Computed values

* the gas-phase reaction ZrI(NMe2)3 → Zr(NMe2)3 + I: a collision-limit estimate on ωB97M-V//PBE0-D3(BJ) (remark: not checked against measurements) log10 of an upper bound on the high-pressure rate constant in s⁻¹ (200 °C) -25.2, log10 of an upper bound on the high-pressure rate constant in s⁻¹ (300 °C) -17.8, log10 of an upper bound on the high-pressure rate constant in s⁻¹ (400 °C) -12.7
* gas-phase reaction InMe2(CF3) → InMe(CF3) + Me: a collision-limit estimate on CCSD(T)//PBE0-D3(BJ) (remark: not checked against measurements) log10 of an upper bound on the high-pressure rate constant in s⁻¹ (200 °C) -12.1, log10 of an upper bound on the high-pressure rate constant in s⁻¹ (300 °C) -6.9, log10 of an upper bound on the high-pressure rate constant in s⁻¹ (400 °C) -3.3
* gas-phase reaction SiMe3(NEt2) → SiMe3 + NEt2: a collision-limit estimate on PBE0-D3(BJ) (remark: not checked against measurements) log10 of an upper bound on the high-pressure rate constant in s⁻¹ (200 °C) -21.0, log10 of an upper bound on the high-pressure rate constant in s⁻¹ (300 °C) -13.9, log10 of an upper bound on the high-pressure rate constant in s⁻¹ (400 °C) -9.0
* gas-phase reaction Al(NMe2)(OH)2 → Al(NMe2)(OH) + OH: a collision-limit estimate on PBE0-D3(BJ) (remark: not checked against measurements) log10 of an upper bound on the high-pressure rate constant in s⁻¹ (200 °C) -38.3, log10 of an upper bound on the high-pressure rate constant in s⁻¹ (300 °C) -28.5, log10 of an upper bound on the high-pressure rate constant in s⁻¹ (400 °C) -21.6
* gas-phase reaction PH2(iPr) → PH2 + iPr: a collision-limit estimate on PBE0-D3(BJ) (remark: not checked against measurements) log10 of an upper bound on the high-pressure rate constant in s⁻¹ (200 °C) -10.7, log10 of an upper bound on the high-pressure rate constant in s⁻¹ (300 °C) -5.6, log10 of an upper bound on the high-pressure rate constant in s⁻¹ (400 °C) -2.0
* gas-phase reaction GaBr3(py) → GaBr3 + pyridine, py: pyridine: a collision-limit estimate on CCSD(T)//PBE0-D3(BJ) (remark: not checked against measurements) log10 of an upper bound on the high-pressure rate constant in s⁻¹ (200 °C) 2.2, log10 of an upper bound on the high-pressure rate constant in s⁻¹ (300 °C) 4.9, log10 of an upper bound on the high-pressure rate constant in s⁻¹ (400 °C) 6.8
* the gas-phase reaction V(O)Et3 → V(O)Et2 + Et: a collision-limit estimate on r²SCAN-D4//PBE0-D3(BJ) (remark: not checked against measurements) log10 of an upper bound on the high-pressure rate constant in s⁻¹ (200 °C) -3.5, log10 of an upper bound on the high-pressure rate constant in s⁻¹ (300 °C) 0.4, log10 of an upper bound on the high-pressure rate constant in s⁻¹ (400 °C) 3.1
* gas-phase reaction LaCp3(SMe2) → LaCp3 + Me2S: a collision-limit estimate on ωB97M(2)//PBE0-D3(BJ) (remark: not checked against measurements) log10 of an upper bound on the high-pressure rate constant in s⁻¹ (200 °C) 10.2, log10 of an upper bound on the high-pressure rate constant in s⁻¹ (300 °C) 11.6, log10 of an upper bound on the high-pressure rate constant in s⁻¹ (400 °C) 12.5
* the gas-phase reaction AgMe → Ag + Me: a collision-limit estimate on PBE0-D3(BJ) (remark: not checked against measurements) log10 of an upper bound on the high-pressure rate constant in s⁻¹ (200 °C) -3.2, log10 of an upper bound on the high-pressure rate constant in s⁻¹ (300 °C) 0.2, log10 of an upper bound on the high-pressure rate constant in s⁻¹ (400 °C) 2.5
* gas-phase reaction CH2F2 → CH2F + F: a collision-limit estimate on PBE0-D3(BJ) (remark: not checked against measurements) log10 of an upper bound on the high-pressure rate constant in s⁻¹ (200 °C) -36.0, log10 of an upper bound on the high-pressure rate constant in s⁻¹ (300 °C) -26.6, log10 of an upper bound on the high-pressure rate constant in s⁻¹ (400 °C) -20.0
* gas-phase reaction Ga(OMe)3 → Ga(OMe)2 + OMe: a collision-limit estimate on ωB97M-V//PBE0-D3(BJ) (remark: not checked against measurements) log10 of an upper bound on the high-pressure rate constant in s⁻¹ (200 °C) -20.1, log10 of an upper bound on the high-pressure rate constant in s⁻¹ (300 °C) -13.3, log10 of an upper bound on the high-pressure rate constant in s⁻¹ (400 °C) -8.5
* gas-phase reaction Ti(NEt2)(OMe)3 → Ti(NEt2)(OMe)2 + OMe: a collision-limit estimate on PBE0-D3(BJ) (remark: not checked against measurements) log10 of an upper bound on the high-pressure rate constant in s⁻¹ (200 °C) -22.9, log10 of an upper bound on the high-pressure rate constant in s⁻¹ (300 °C) -15.5, log10 of an upper bound on the high-pressure rate constant in s⁻¹ (400 °C) -10.3